## Pca2₁ HfO₂, (111) epitaxial film, in-plane biaxial strain 0%
r2SCAN+rVV10 results
mean Born effective charge of Hf: 5.20 e
mean Born effective charge of O: -2.60 e